Computed values

## melt-quenched amorphous InGaZnO4 (quench rate 3 K/ps), O atom (neighbours Ga at 1.82 Å (which has 4 O), Zn at 1.91 Å (4 O), Ga at 1.92 Å (4 O); 2.49 Å from the defect) at interstitial H (charge -1; as H on metal; nearest metals Zn at 1.7 Å, Ga at 1.8 Å, Ga at 3.0 Å, Zn at 3.3 Å and Ga at 3.3 Å)
HSE06 on r²SCAN geometries results
remark: such values missed their lab check; a learned potential made the glass; usually not the lowest form at this charge; includes a lasting rearrangement of the glass
¹⁷O QCC (C_Q): 5.98 MHz
electric-field-gradient (EFG) asymmetry η: 0.61